Calculated properties

With r2SCAN, we obtain for Zn substituting for Al (next to 8 Al, 4 Co, 1 Cu and 1 Ru) in RuCo3CuAl3 (P4mm) (1 in 12) a density of states within about 0.4 eV of the Fermi level of 0.608 states/eV per atom, a spin polarisation near the Fermi level of -43.52 %, a net spin moment of the cell of 17.5 μB and a largest spin moment on one atom of 2.001 μB. Calculations on $\mathrm{Ru_{Hf}}$ in rock-salt HfC (Fm$\bar{3}$m, cubic) (1 in every 16 substituted) with SOGGA yield a density of states within about 0.4 eV of the Fermi level of 0.296 states/eV per atom. Calculations on $\mathrm{Sb_{Nb}}$ in NbRh$_{3}$ (Pm$\bar{3}$m, cubic) (11.1% Sb doping) with PBEsol yield a density of states within about 0.4 eV of the Fermi level of 0.635 states/eV per atom. With WC, we obtain for a neutral N vacancy (site 2 of 2) in Sc2N (R-3m) (24-atom cell) a density of states within about 0.4 eV of the Fermi level of 0.950 states/eV per atom. With HSE06, we obtain for $\mathrm{Li_{Cu}}$ (4-fold site) in La$_{2}$PdCu$_{3}$As$_{4}$ (C222, orthorhombic) (1 in every 9 substituted) a density of states within about 0.4 eV of the Fermi level of 0.176 states/eV per atom. Calculations on $\mathrm{N_{i}}^{0}$ in Ir$_{5}$RhAl$_{6}$ (Cmmm, orthorhombic) (36-site supercell) with r2SCAN yield a density of states within about 0.4 eV of the Fermi level of 0.245 states/eV per atom. Calculations on CoPd3Se6 (R-3) with r2SCAN yield a density of states within about 0.4 eV of the Fermi level of 0.480 states/eV per atom, a shear modulus (Hill average) of 25.23 GPa, a Young's modulus (Hill average) of 67.25 GPa, an elastic constant C11 of 133.4 GPa, an elastic constant C12 of 61.02 GPa and an elastic constant C13 of 46.74 GPa. With r2SCAN, we obtain for $\mathrm{Ir_{Co}}$ (next to 5 Co, 8 Fe and 1 Ni) in Fe$_{6}$Co$_{4}$PtNi (Amm2, orthorhombic) (1 in every 12 substituted) a density of states within about 0.4 eV of the Fermi level of 0.634 states/eV per atom, a spin polarisation near the Fermi level of -59.51 % and a largest spin moment on one atom of 3.019 μB. With r2SCAN-L, we obtain for $\mathrm{V_{Ge}}^{0}$ in Ni$_{4}$Ga$_{3}$Ge (R3, rhombohedral) (32-site supercell) a density of states within about 0.4 eV of the Fermi level of 0.414 states/eV per atom. Calculations on CaNi3Sb2 (C2/m) with r2SCAN yield a density of states within about 0.4 eV of the Fermi level of 0.712 states/eV per atom. With rev-vdW-DF2, we obtain for $\mathrm{Bi_{Sb}}$ in LaNiSb (P6$_{3}$/mmc, hexagonal) (1 in every 8 substituted) a density of states within about 0.4 eV of the Fermi level of 0.631 states/eV per atom. Calculations on a neutral B interstitial in Zr4Zn3Al (P4/mmm) (32-atom cell) with HSE06 yield a density of states within about 0.4 eV of the Fermi level of 0.474 states/eV per atom. With v2-sregTM, we obtain for Hf$_{8}$B$_{5}$C$_{3}$ (I4/mmm, tetragonal) a density of states within about 0.4 eV of the Fermi level of 0.405 states/eV per atom. With r2SCAN, we obtain for $\mathrm{V_{Ca}}^{0}$ in Ca$_{2}$Rh$_{3}$P (R$\bar{3}$m, rhombohedral) (24-site supercell) a density of states within about 0.4 eV of the Fermi level of 0.480 states/eV per atom. With GFN1-xTB (tight binding), we obtain for $\mathrm{V_{Si}}^{0}$ (site 4 of 4) in Ge$_{7}$Si$_{4}$C$_{3}$ (R3m, rhombohedral) (42-site supercell) a density of states within about 0.4 eV of the Fermi level of 0.141 states/eV per atom. Calculations on $\mathrm{V_{Ir}}^{0}$ in Sc$_{3}$Ir$_{3}$Ge$_{2}$Si (P31m, trigonal) (27-site supercell) with PBEsol yield a density of states within about 0.4 eV of the Fermi level of 0.408 states/eV per atom.